Compound  Symmetry  Functional  B0 [GPa]
GaAl3As3Sb  Pmm2  GGA-PBEsol  66